We ran MACE-MPA-0 (machine-learned potential) on ZrPtSi₂ (zirconium platinum silicide) (Pmn2₁) and found that its V/N is 15.7 Å^3/atom.